| Crystal | Symmetry | Case | Method | Result |
|---|---|---|---|---|
| Pt2 S3 Se3 Ti1 | P3m1 | (0001) plane strained biaxially by +0.8% | rev-vdW-DF2 | density of states N(E) averaged over approximately EF ± 0.2 eV 0.213 states/eV per atom; energy difference ΔE with respect to the unstrained lattice 1.171 meV/atom; average in-plane stress (σxx + σyy)/2 (tensile > 0) 1.171 GPa |
| NbAl6 | C2/m | -1.6% uniaxial strain along [001] | DFT-HSE06 | atomic volume 16.4 Å³/atom |
| F1 I2 La1 | P6_3/mmc | - | DD-PBE0 | computed bandgap 4.29 eV |
| Ni2 O6 Y1 | P-31m | - | PET-OMat-S (machine-learned potential) | lowest q = 0 optical phonon frequency ν_opt (minus sign if imaginary) 150.1 cm-1 |